DFT results

## MoNiSiGe in Pmm2
PET-OMat-S (machine-learned potential) results
remark: without LO-TO splitting
top optical phonon: 385 cm⁻¹